Formula; Symmetry; Case; Method; Remark; Result
Cl-for-Mo substitution at the commensurate interface of tetragonal MoSi₂(110) with two-layer graphene; -; area per solute 0.71 nm², commensurate at 4:13 surface cells, twist angle of 13.9°, in-plane strains of 2.1% and 1.8% in the graphene; r²SCAN+rVV10; "not checked against measurements; an idealized interface, with no sites tried inside the graphene; the solute relaxes over 1 Å off that site"; segregation energy from a substitutional site in bulk MoSi2 (negative if bound) (most stable site) -5.45 eV
sapphire (aluminium oxide); -; Ru(Al) center, spin-1/2 center with charge 0 and roughly C3 symmetry; DD-PBE0 on HSE06 geometries; -; "net spin on all the Al atoms 0.01 electrons; net spin on all the O atoms 0.15 electrons; net spin on all the Ru atoms 0.84 electrons"
amorphous form of In₂O₃; -; "O atom (neighbours In at 2.06 Å (which has 5 O), In at 2.08 Å (5 O), In at 2.08 Å (5 O); 2.52 Å from the defect) at an O vacancy (charge +2; the missing O was bonded to 4 In; nearest metals In at 2.4 Å, In at 2.4 Å, In at 2.4 Å, In at 2.5 Å and In at 3.1 Å)"; HSE06 ΔSCF on r²SCAN geometries; "not checked against measurements; a learned potential made the glass; without the cell's charged background, about 0.2 eV higher per unit of positive charge"; core-level O 1s binding-energy shift (relative to its element's mean in the defect-free film) 0.24 eV
a shorted capacitor of polar (Pca21) Hf0.5Zr0.5O2 (001) between Ti-ended TiN(111) electrodes; -; 8 cation planes thick, ordered alloy, rock-salt TiN strained to fit the film, abrupt single-domain model, polarization counted from cubic fluorite, with 1/2 N added for each outermost cation at its top interface, polarized toward the top interface; PBEsol on r²SCAN+rVV10 geometries; "not checked against measurements; a band edge is near the Fermi level in r2SCAN+rVV10, so carriers may spill into the film"; out-of-plane electric field in the film (negative if it opposes the polarization) -2.6 MV/cm
a-In–Ga–Zn–O with cation ratio In:Ga:Zn = 1:4:1; -; "O atom (bonded to 4 Ga; 3.91 Å from the defect) at an O vacancy holding two H (charge +2; as one H on metal and a hydroxyl; the missing O was bonded to 2 Ga and 1 Zn; nearest metals Ga at 1.9 Å, Ga at 2.2 Å, Zn at 2.6 Å, Ga at 3.0 Å and Ga at 3.6 Å)"; r²SCAN; "such values missed their lab check; a learned potential made the glass"; "quadrupole coupling C_Q of ¹⁷O 1.60 MHz; field-gradient asymmetry η 0.34"
3C-silicon carbide; -; Be(Si) center, 3C polytype, charge -1, spin 1/2, about C3v symmetry, nucleus: Si with 4 C at 1.88 to 1.89 Å, 3.47 Å from the atom with the most spin, mean of 3 alike; DD-PBE0 on HSE06 geometries; -; net spin on the atom (in its Voronoi cell) -0.001 electrons
zinc-blende GaP; F-43m; Ba on Ga's site; DD-RSH-CAM; this method missed its lab check; "transition level above valence band (0/-1) 1.15 eV; transition level below conduction band (0/-1) 1.17 eV"
tungsten; #229; W-site Fe at an edge dislocation with b ∥ ⟨100⟩, dislocation with b = ⟨100⟩ lying along ⟨011⟩ in the (011) slip plane, defect–image distance 8.9 Å along the line; RPBE on PBEsol geometries; the same calculation in r2SCAN missed its lab check; binding energy to the dislocation (positive if they attract) 1.76 eV
a shorted capacitor of polar (Pca21) HfO2 (001) between Ti-ended TiN(111) electrodes; -; 8 cation planes thick, rock-salt TiN strained to fit the film, abrupt single-domain model, polarization counted from cubic fluorite, with 1/2 F added for each outermost cation at its top interface, at the bottom electrode; PBEsol with a finer k-mesh on r²SCAN+rVV10 geometries; "the same calculation in r2SCAN+rVV10 missed its lab check; includes any change in the interface's bonding"; change in the electron barrier on polarization switching (pointing away from the electrode minus toward it) -0.20 eV
In_3 on NH-terminated TiN(111), NH filling every site of the next N layer; -; minimum-energy configuration found, non-reacted with the surface; r²SCAN+rVV10; "this method missed its lab check; an idealized termination"; "binding energy per atom against isolated adatoms (positive if bound) -0.21 eV; energy to detach one atom as an isolated adatom -0.38 eV; binding energy per atom against free atoms (positive if bound) 1.80 eV"
reaction Ti(N(CH3)2)2Cl2* → Ti(CH3NCH2)(N(CH3)2)Cl2* + H* on Al-terminated Al3Ti(110) precovered with 2.9 N(CH3)2 per nm²; -; 1.4 nm² of surface per periodic cell; harmonic transition-state theory on rev-vdW-DF2; "this method missed its lab check on clean surfaces' barriers; the layer rearranges into a higher form than its reference, and a lower one may exist; the program warned about an electronic state; may be too fast, as any rise to the separated fragments isn't counted"; "log10 of the forward rate constant in s⁻¹ (200 °C) -0.2; log10 of the forward rate constant in s⁻¹ (300 °C) 2.1; log10 of the forward rate constant in s⁻¹ (400 °C) 3.8"
molybdenum; #229; W_Mo + C_i defect complex, supercell of 108 sites, pair distance 4.84 Å, 1 shared host neighbour, C with 6 neighbouring Mo; r²SCAN; -; shortest C-Mo distance 1.95 Å